| Compound | Symmetry | System | Functional | Remark | Result |
|---|---|---|---|---|---|
| OC(O)CC(O)O adsorbed on Pt(111) | - | - | optB88-vdW//rev-vdW-DF2 | the same calculation in rev-vdW-DF2 missed its lab check | E$_f$ [H$_2$O(g)/CH$_4$(g)/H$_2$(g) reference] 6.45 eV |
| wurtzite GaN | P6₃mc, No. 186 | technetium-on-gallium substitution, charge +2, spin 1, about C3v symmetry, nucleus: N with 1 Tc at 1.90 Å and 3 Ga at 2.02 to 2.04 Å, 1.9 Å from the atom with the most spin, mean of 3 alike | DD-PBE0 on HSE06 geometries | - | ¹⁴N isotropic hyperfine coupling constant -1.25 MHz; nitrogen-14 anisotropic hyperfine parameter (A∥ − a)/2 -1.43 MHz; e²Qq/h (¹⁴N) 0.55 MHz; Voronoi spin population of the atom 0.077 electrons |
| gaseous InH(OEt) | - | name: ethoxohydridoindium | G0W0@ωB97X-D3(BJ)//ωB97X-D3(BJ) | not checked against measurements | binding energy of occupied level 7, counted from the highest, with levels of like energy grouped 13.4 eV; binding energy of occupied level 8, counted from the highest, with levels of like energy grouped 14.3 eV; binding energy of occupied level 9, counted from the highest, with levels of like energy grouped 15.3 eV; binding energy of occupied level 10, counted from the highest, with levels of like energy grouped 15.9 eV; binding energy of occupied level 11, counted from the highest, with levels of like energy grouped 19.9 eV; binding energy of occupied level 12, counted from the highest, with levels of like energy grouped 23.5 eV |
| reaction Rh(CO)* → Rh* + CO* on Si-terminated MnP-type RhSi(011) (axes b < a < c) precovered with 2.5 Cl per nm² | - | 1.58 nm² surface supercell | optB88-vdW//rev-vdW-DF2 | the same calculation in rev-vdW-DF2 missed its lab check on clean surfaces' barriers | intrinsic activation energy of the surface step, from the adsorbed reactant 1.32 eV; E$_a$ of the reverse step, with the products adsorbed apart as the reference 0.58 eV; change in transition-state energy from the clean surface, with both energies relative to the gas 0.09 eV |
| amorphous In-Zn-O with In:Zn = 5:1 | - | O atom (bonded to 1 In and 3 Zn; 3.05 Å from the defect) at interstitial H (charge +1; as a hydroxyl; nearest metals Zn at 2.4 Å, In at 2.6 Å, In at 2.7 Å, In at 2.8 Å and Zn at 2.8 Å) | r2SCAN meta-GGA | such values missed their lab check; a learned potential made the glass | C_Q(¹⁷O) -0.76 MHz; η$_Q$ 0.88 |
| beta-Ga2O3 | C2/m | Li on Ga's site next to S on O's site, charge -1, spin 1/2, on the Ga site with 4 O at a mean 1.84 Å and the O site with 3 Ga at a mean 1.91 Å, about Cs symmetry, nucleus: Li with 3 O at 1.82 to 1.83 Å and 1 S at 2.37 Å, part of the defect, 2.37 Å from the atom with the most spin | HSE06 hybrid DFT | this charge is never the stable one | smallest-magnitude principal value of the ⁷Li hyperfine tensor 1.26 MHz; ⁷Li A-tensor eigenvalue with the second-largest absolute value -3.54 MHz; A(⁷Li) principal value (largest in magnitude) -4.06 MHz |
| bare Co(0001) | - | ordered monolayer of the phosphonic acid C7H9O3P (R-PO(OH)2 → RPO3H* + ½ H2, R = benzyl) | r²SCAN+rVV10 on rev-vdW-DF2 geometries | this kind of calculation missed its lab check | energetically most favorable coverage on a per-molecule basis (out of 3.17, 3.81 and 4.76) 4.76 molecules/nm² |
| polar o-phase (Pca21) HfO$_2$ (101) film with 8 layers of metal ions and vacuum on both sides | - | peroxide-type oxygen adsorption on both sides, 3 O per side per 36 Å² cell, polar c-axis | r²SCAN+rVV10 | not checked against measurements | polar displacement Δz (cation minus anion) in the central layers of the slab, toward the positive surface 0.079 Å |
| (Ba,Nb)-codoped HfO$_2$ in the non-polar Pbcn phase, with Ba on 6.25% and Nb on 12.5% of cation sites | - | fully relaxed, single Hf$_{26}$Nb$_4$Ba$_2$O$_{64}$ SQS | r²SCAN+rVV10 | - | effective number of nearest neighbors of Nb 5.5; mean bond length around Nb 1.986 Å; effective number of nearest neighbors of Hf 5.8; mean bond length around Hf 2.087 Å; effective number of nearest neighbors of Ba 7.1; mean bond length around Ba 2.566 Å |
| HBr adsorption complex on clean Au(111) | - | associative (non-dissociative) adsorption at 0.86 nm⁻² | r²SCAN+rVV10 | this method missed its lab check; the real surface's reconstruction is left out | adsorbate binding energy E$_b$ (more negative = stronger binding) -0.33 eV |
| the reaction Ir(EtCp)(cod)* → Ir(cyclo[C(CHCH3)CHCHCHCH])(cod)* + H* on Ir(211) precovered with 1.1 (EtCp) per nm² | - | 1.82 nm² cell, cod: 1,5-cyclooctadiene | harmonic transition-state theory on r²SCAN+rVV10//rev-vdW-DF2 | the same calculation in rev-vdW-DF2 missed its lab check on clean surfaces' barriers; the layer rearranges into a higher form than its reference, and a lower one may exist; the search may have missed a lower arrangement of the layer; any barrier to entering the layer is left out; may be too fast, as any rise to the separated fragments isn't counted | common logarithm of the reaction probability per surface collision from the gas phase at 300 °C, layer blocking not included 0.0 |
| gas-phase protolysis Ni(CH2CHCH2)Cp + HN(CH3)2 → Ni(N(CH3)2)Cp + CH3CHCH2 | - | - | transition-state theory with Eckart tunneling on PW6B95-D3(BJ)//ωB97X-D3(BJ) | the same calculation in ωB97M-V missed its lab check on rates; needs a change of spin, so may be far slower | log10(k$_∞$/cm³ molecule⁻¹ s⁻¹) at 100 °C on the triplet surface -25.7; log10(k$_∞$/cm³ molecule⁻¹ s⁻¹) at 200 °C on the triplet surface -23.2; log10(k$_∞$/cm³ molecule⁻¹ s⁻¹) at 300 °C on the triplet surface -21.5; log10(k$_∞$/cm³ molecule⁻¹ s⁻¹) at 400 °C on the triplet surface -20.3 |
| gas-phase reaction of CuI with SiCl$_3$ to give atomic copper and SiCl$_3$I | - | - | ωB97M-V//ωB97X-D3(BJ) | this method missed its lab check on activation energies | 298 K activation enthalpy for the doublet channel measured from the separated-reactant asymptote -29.7 kJ mol⁻¹ |
| MoSi2 | I4/mmm | dissolved Cd, rich limits set by the pure elements or spontaneous vacancies, ignoring other compounds | PBEsol on r²SCAN geometries | the same calculation in r2SCAN missed its lab check; may not be converged with the cell's size; this route is in doubt | Q (V_Si mechanism, equilibrium, Mo-rich, from the most stable site) 2.53 eV; Q (V_Si mechanism, equilibrium, Si-rich, from the most stable site) 3.44 eV |
| SiO$_2$(101) (α-cristobalite, 4.9 single silanols/nm²) | - | band of the bend of OH bonded to Si (mixed with the Si-O stretch of OH bonded to Si; motion of the slab's own bonds; the higher in wavenumber of 2 such; 2 modes per cell) at the reacting site before the step O-SiMe3* + SiCl4 → O-SiCl3* + SiMe3Cl (earlier: SiMe3(NMe2) binds at O-H and loses NMe2 as HNMe2), 1.6 nm² supercell | r²SCAN+rVV10 | - | band composition (share of the assigned motion) 45 % |
| c-ZrO$_2$ (111) slab in vacuum (Fm-3m, 5 cation layers) | - | 1 HF adsorbed on each surface per 45 Å² cell | r²SCAN on r²SCAN+rVV10 geometries | not checked against measurements; the film left that phase as it relaxed, and what it became depends on the search; sensitive to the arrangement of H | magnitude of the vacuum-level step across the film 0.00 eV |